{"formula": "monoclinic HfO2", "case": "Hf-site Ru, net magnetization 2 μB (q = +2), 3 μB (q = +1)", "xc": "DD-r²SCAN", "remark": "a lower electronic state was found; the host also self-traps holes; from an extrapolated curve; such barriers missed their lab check, and real ones can be far lower", "classical capture barrier from the configuration-coordinate curves (hole capture at charge +1) [eV]": 0.07, "Marcus capture barrier (hole capture at charge +1) [eV]": 0.08}